DFT results

| formula | symmetry | method | remark | departure from collinearity between the closest mutually rotated neighbouring moments in the spiral [degrees] |
|---|---|---|---|---|
| YWO₄ | Cmmm, No. 65 | r2SCAN+U | with a gain too small to trust | 33 |